DFT (r2SCAN) gives LuSnSbO6 (P312, trigonal) a lowest optical phonon at the zone centre (negative if imaginary) of 123.8 cm⁻¹, a mean electronic relative permittivity of 3.777, a long-wavelength refractive index (mean over directions) of 1.944 and a birefringence (extraordinary less ordinary index) of -0.112.
r2SCAN+D3(BJ)-ATM predicts that ordered Cd0.5Mg0.5S (Pmn21, orthorhombic) (+2.4% [001] uniaxial strain) has a lowest optical phonon at the zone centre (negative if imaginary) of 47.56 cm⁻¹, a mean electronic relative permittivity of 4.521 and a long-wavelength refractive index (mean over directions) of 2.126.
hybrid DFT (HSE06) predicts that MoB3 (R-3m) (+1.6% biaxial strain in the (0001) plane) has a lowest optical phonon at the zone centre (negative if imaginary) of 257.3 cm⁻¹.
DFT (LDA) predicts that HfAuIn (F-43m, cubic) has a lowest optical phonon at the zone centre (negative if imaginary) of 145.1 cm⁻¹.
DFT (r2SCAN) predicts that Mg4Bi2AsPO12 (Amm2) (at 3 GPa) has a lowest optical phonon at the zone centre (negative if imaginary) of -37.13 cm⁻¹, a mean electronic relative permittivity of 3.415 and a long-wavelength refractive index (mean over directions) of 1.848.
r2SCAN+rVV10 gives SnBi4S7 (P-3m1, trigonal) (-2.4% [11-20] uniaxial strain) a lowest optical phonon at the zone centre (negative if imaginary) of 15.81 cm⁻¹.
DFT-PBEsol predicts that TaRh2Al3 (P4/mmm, tetragonal) has a lowest optical phonon at the zone centre (negative if imaginary) of 102.0 cm⁻¹.
DFT-PBEsol predicts that Pb3SnS4 (P4/mmm) has a lowest optical phonon at the zone centre (negative if imaginary) of -56.54 cm⁻¹.
hybrid DFT (HSE06) predicts that CaNi2PdZn2 (P-3m1, trigonal) has a lowest optical phonon at the zone centre (negative if imaginary) of 96.45 cm⁻¹.
DFT-PBEsol predicts that ZnNi4AlP (P4/mmm) has a lowest optical phonon at the zone centre (negative if imaginary) of 141.0 cm⁻¹, a resistivity from phonons at 300 K (in the basal plane) of 21.81 μΩ cm, a resistivity from phonons at 300 K (along c) of 11.77 μΩ cm, an electron-phonon coupling constant λ of 0.400 and an electrons' mean free path at 300 K of 7.276 nm.
SevenNet-0 (machine-learned potential) predicts that Na6AgAuO2 (P-6m2) has a lowest optical phonon at the zone centre (negative if imaginary) of 24.19 cm⁻¹.
HISS gives ordered Al0.25In0.75P0.5As0.25Sb0.25 (P1, triclinic) (+2% [010] uniaxial strain) a lowest optical phonon at the zone centre (negative if imaginary) of 67.98 cm⁻¹.
DFT-PBEsol gives spinel CdIn2O4 ((111) in-plane biaxial strain of +1.2%) a lowest optical phonon at the zone centre (negative if imaginary) of 81.80 cm⁻¹.
DFT-PBEsol gives Pt3Cd2Cu (P-3m1) a lowest optical phonon at the zone centre (negative if imaginary) of 37.46 cm⁻¹.
r2SCAN+D3(BJ) predicts that CaBiS2Br (C2/m, monoclinic) has a lowest optical phonon at the zone centre (negative if imaginary) of 31.89 cm⁻¹, a mean lattice thermal conductivity at 300 K of 1.843 W/(m K) and a mean lattice thermal conductivity at 300 K with a single isotope of each element of 1.851 W/(m K).
HSE12s gives BaMgAg2V2O8 (P-3, trigonal) (+2.25% [1-100] uniaxial strain, lateral dimensions fixed) a lowest optical phonon at the zone centre (negative if imaginary) of 36.80 cm⁻¹.